Simulation summary

chalcopyrite magnesium germanium diphosphide | an optimally tuned hybrid (PBE-based, with a spin-orbit correction) | computed excess of the least direct gap over the band gap, by the optimally tuned hybrid 0.00 eV
strontium lanthanum bismuth oxide Sr2LaBiO6 [P2_1/c, No. 14] | an optimally tuned hybrid (PBE-based, with a spin-orbit correction) | computed excess of the least direct gap over the band gap, by the optimally tuned hybrid 0.41 eV
orthorhombic calcium zirconium trioxide | an optimally tuned hybrid (PBE-based, with a spin-orbit correction) | computed excess of the least direct gap over the band gap, by the optimally tuned hybrid 0.00 eV
calcite-type zinc(II) carbonate | an optimally tuned hybrid (PBE-based, with a spin-orbit correction) | computed excess of the least direct gap over the band gap, by the optimally tuned hybrid 1.01 eV
Be2 O7 Rb2 Si2 [Pnn2, No. 34] | an optimally tuned hybrid (PBE-based, with a spin-orbit correction) | computed excess of the least direct gap over the band gap, by the optimally tuned hybrid 0.00 eV
rubidium tin telluride Rb2Sn2Te3 [P2_1/c, No. 14] | an optimally tuned hybrid (PBE-based, with a spin-orbit correction) | computed excess of the least direct gap over the band gap, by the optimally tuned hybrid 0.33 eV
La2Si3O9 [P63/m] | an optimally tuned hybrid (PBE-based, with a spin-orbit correction) | computed excess of the least direct gap over the band gap, by the optimally tuned hybrid 0.24 eV
Cu2 Mg1 S2 Se2 Si1 [C2, No. 5] | an optimally tuned hybrid (PBE-based, with a spin-orbit correction) | computed excess of the least direct gap over the band gap, by the optimally tuned hybrid 0.00 eV
silver magnesium aluminum selenide AgMg2AlSe4 [I-42m, No. 121] | an optimally tuned hybrid (PBE-based, with a spin-orbit correction) | computed excess of the least direct gap over the band gap, by the optimally tuned hybrid 0.00 eV
rubidium gallium oxide Rb3GaO3 [C2/m, No. 12] | an optimally tuned hybrid (PBE-based, with a spin-orbit correction) | computed excess of the least direct gap over the band gap, by the optimally tuned hybrid 0.00 eV
clinopyroxene-type lithium metavanadate | an optimally tuned hybrid (PBE-based) | computed excess of the least direct gap over the band gap, by the optimally tuned hybrid 0.10 eV | tuned share of exact exchange at short range 23.0 % | spread of the Wannier function that it's tuned on 0.98 Å²
silver zinc indium telluride AgZn2InTe4 [I-4, No. 82] | an optimally tuned hybrid (PBE-based, with a spin-orbit correction) | computed excess of the least direct gap over the band gap, by the optimally tuned hybrid 0.00 eV
barium bismuth fluoride BaBi2F8 [C2/m, No. 12] | an optimally tuned hybrid (PBE-based, with a spin-orbit correction) | computed excess of the least direct gap over the band gap, by the optimally tuned hybrid 0.02 eV
Ag4CdSi2S7 [Cc] | an optimally tuned hybrid (PBE-based, with a spin-orbit correction) | computed excess of the least direct gap over the band gap, by the optimally tuned hybrid 0.31 eV
strontium silver phosphide SrAgP [P6_3/mmc, No. 194] | an optimally tuned hybrid (PBE-based, with a spin-orbit correction) | computed excess of the least direct gap over the band gap, by the optimally tuned hybrid 0.00 eV
copper cadmium vanadium oxide CuCdVO4 [Cmcm, No. 63] | an optimally tuned hybrid (PBE-based, with a spin-orbit correction) | computed excess of the least direct gap over the band gap, by the optimally tuned hybrid 0.09 eV
calcium zirconium vanadium oxide CaZrV2O8 [I-4m2, No. 119] | an optimally tuned hybrid (PBE-based, with a spin-orbit correction) | computed excess of the least direct gap over the band gap, by the optimally tuned hybrid 0.00 eV
bismuth tetratitanate (Bi2Ti4O11) [C2/m, No. 12] | an optimally tuned hybrid (PBE-based, with a spin-orbit correction) | computed excess of the least direct gap over the band gap, by the optimally tuned hybrid 0.55 eV
indium aluminum arsenide InAl2As3 [Cc, No. 9] | an optimally tuned hybrid (PBE-based, with a spin-orbit correction) | computed excess of the least direct gap over the band gap, by the optimally tuned hybrid 0.00 eV
B-ditantalum pentoxide | an optimally tuned hybrid (PBE-based, with a spin-orbit correction) | computed excess of the least direct gap over the band gap, by the optimally tuned hybrid 0.20 eV
wolframite indium orthoniobate | an optimally tuned hybrid (PBE-based, with a spin-orbit correction) | computed excess of the least direct gap over the band gap, by the optimally tuned hybrid 0.13 eV
cadmium germanium diphosphide chalcopyrite | an optimally tuned hybrid (PBE-based, with a spin-orbit correction) | computed excess of the least direct gap over the band gap, by the optimally tuned hybrid 0.00 eV
cubic scandium sesquioxide | an optimally tuned hybrid (PBE-based) | computed excess of the least direct gap over the band gap, by the optimally tuned hybrid 0.00 eV | tuned share of exact exchange at short range 26.3 % | spread of the Wannier function that it's tuned on 1.09 Å²
Ag2 Be1 Si1 Te4 [I-4, No. 82] | an optimally tuned hybrid (PBE-based, with a spin-orbit correction) | computed excess of the least direct gap over the band gap, by the optimally tuned hybrid 0.19 eV
aluminum orthotantalate (AlTaO4) [Pbcn, No. 60] | an optimally tuned hybrid (PBE-based, with a spin-orbit correction) | computed excess of the least direct gap over the band gap, by the optimally tuned hybrid 0.03 eV
MgO [Fm-3m] | an optimally tuned hybrid (PBE-based) | computed excess of the least direct gap over the band gap, by the optimally tuned hybrid 0.00 eV | tuned share of exact exchange at short range 34.4 % | spread of the Wannier function that it's tuned on 0.88 Å²
lithium scandium oxide Li3ScO3 [R-3, No. 148] | an optimally tuned hybrid (PBE-based) | computed excess of the least direct gap over the band gap, by the optimally tuned hybrid 0.26 eV | tuned share of exact exchange at short range 30.3 % | spread of the Wannier function that it's tuned on 0.99 Å²
ordered LiIn0.5Al0.5Te2 [C2, No. 5] | an optimally tuned hybrid (PBE-based, with a spin-orbit correction) | computed excess of the least direct gap over the band gap, by the optimally tuned hybrid 0.00 eV
rhombohedral lithium metaniobate [R3c, No. 161] | an optimally tuned hybrid (PBE-based, with a spin-orbit correction) | computed excess of the least direct gap over the band gap, by the optimally tuned hybrid 0.07 eV
As1 S3 Sb1 [P2_1/c, No. 14] | an optimally tuned hybrid (PBE-based, with a spin-orbit correction) | computed excess of the least direct gap over the band gap, by the optimally tuned hybrid 0.21 eV
β-carborundum | an optimally tuned hybrid (PBE-based) | computed excess of the least direct gap over the band gap, by the optimally tuned hybrid 3.48 eV | tuned share of exact exchange at short range 24.1 % | spread of the Wannier function that it's tuned on 2.04 Å²
barium copper sulfide Ba2Cu2S3 [C2/m, No. 12] | an optimally tuned hybrid (PBE-based, with a spin-orbit correction) | computed excess of the least direct gap over the band gap, by the optimally tuned hybrid 0.43 eV